DFT results

We ran r2SCAN+rVV10 on potassium metaaluminate (KAlO$_{2}$) (Pna2$_{1}$, #33) and found that its shear modulus is 35 GPa and its Young's modulus is 91 GPa.
When Ta4WAs5 (I41) is calculated with r2SCAN+rVV10, the formation energy is -0.51 eV per atom.
We ran r²SCAN on a (110)-oriented ScZrN$_{2}$ surface (P4/mmm, #123) and found that its work function is 2.04 eV.
We ran HSE06 on Ca$_{2}$Ge$_{3}$O$_{8}$ (C2/m, #12) and found that its calculated least direct gap is 5.38 eV.
We ran r²SCAN on AgZn$_{2}$BO$_{4}$ (I$\bar{4}$2m, #121) and found that its lattice thermal conductivity in its best direction at 300 K by the Boltzmann equation in r2SCAN is 7.15 W/(m K).
When Bi2Nb3Te5 (I-43m) (temperature: 300) is calculated with Boltzmann equation in r2SCAN+rVV10, the mean lattice thermal conductivity at 300 K by the Boltzmann equation in r2SCAN is 6.99 W/(m K), the lattice thermal conductivity in its worst direction at 300 K by the Boltzmann equation in r2SCAN is 6.99 W/(m K), the ratio of the best direction's lattice thermal conductivity to the worst's at 300 K by the Boltzmann equation in r2SCAN is 1.00, the mean width of the phonons, as a share of their frequency, at 300 K by the Boltzmann equation in r2SCAN is 0.57 % and the share of the lattice thermal conductivity that is tunnelling between modes at 300 K by the Boltzmann equation in r2SCAN is 2.30 %.
When Pd$_{2}$InSn (Fm$\bar{3}$m, #225) is calculated with r²SCAN, the calculated band gap is 0.00 eV.
When SrMgO2 (Pnma) is calculated with r²SCAN, the lattice thermal conductivity in its best direction at 300 K by the Boltzmann equation in r2SCAN is 9.31 W/(m K).